We ran WC on rhombohedral ordered Sn₀.₅Si₀.₅O₂ (R3̄m) (remark: doubtful: it includes the strain energy of another functional's geometry) and found that its enthalpy of formation is -1.84 eV/atom.